Simulation summary

Within LDA, aluminum on the zinc site (Al_Zn) in hexagonal Ti4ZnN3 [#194] (25% Al-doped) is found to have a DOS near EF (about ±0.4 eV) of 0.441 states/eV per atom.